{"formula": "Pb4AtI7", "sg": "Cm", "xc": "rVV10", "effective mass of electrons [m0]": 0.29}
{"formula": "ordered AlGaS₀.₅Se₂.₅", "sg": "Cm, #8", "xc": "MS1", "remark": "doubtful", "effective mass of electrons [m0]": 0.49}
{"formula": "MoAsF₆", "sg": "R3̄, #148", "xc": "mBJ", "effective mass of electrons [m0]": 0.93}
{"formula": "LaLuO₃", "sg": "P3m1, #156", "case": "-1.6% isotropic strain within the (112̄0) plane", "xc": "mBJ", "remark": "doubtful", "effective mass of electrons [m0]": 7.16}